DFT results

[SCAN] TaNbTe8 (space group P422): calculated band gap = 0.0 eV
[PBEsol+DMFT] Co8Fe2MnNi (space group Cmm2): calculated band gap = 0.0 eV
[HISS] CMo2Si (space group P-6m2), (11-20) face, t_film = 8.9 Å: calculated band gap = 0.0 eV
[HSE06] AgMg2Ni (space group Fm-3m), (1 1 0) face, t_film = 4.5 Å: calculated band gap = 0.0 eV
[HSE06+D3] Hf2TiS4Se2 (space group Cm): calculated band gap = 1.0 eV
[HSE06] Y3Fe2B2N3 (space group I4/mmm), (100) surface, 3.4 Å film: calculated band gap = 0.0 eV
[HISS] CoRh (space group P4/mmm): calculated band gap = 0.0 eV
[HSE06] NiPt3RhW (space group Cmcm), (1 1 0) face, t_film = 8.1 Å: calculated band gap = 0.0 eV